Formula & Symmetry & Method & Result & observed \\
\hline
Bi$_{2}$PbTe$_{4}$ & I$\bar{4}$m2, #119 & DFT (PBE) & a-axis lattice constant 6.387 Å; c lattice constant 12.77 Å; volumetric mass density 7.238 g cm⁻³; mean distance to the closest neighbouring atom 3.153 Å; d$_{min}$(Te–first shell) 3.121 Å; longest Te bond length in the first coordination shell 3.265 Å & Bi2PbTe4 (trigonal, R-3m): density 7.92 g/cm³ \\
L21 Cu$_{2}$InMn & - & DFT (PBE) & a-axis lattice constant 6.208 Å; volumetric mass density 8.243 g cm⁻³; mean distance to the closest neighbouring atom 2.688 Å & a = 6.187 Å (Cu2MnAl type), density 8.24 g/cm³ (Heusler) \\